HISS run on Nb2TaMo2W4 in C2/m, No. 12 (remark: doubtful: it includes the strain energy of another functional's geometry) finished: energy of mixing from Nb2TaW6 and Nb2TaMo6 in the C2/m structure = -1.931 meV/atom